Simulation summary

## rhombohedral TiGaO3 (R3c)
rVV10 results
remark: doubtful: it includes the strain energy of another functional's geometry
ΔE_mix vs. R-3c Ga2O3 and R-3c Ti2O3: 109.6 meV/atom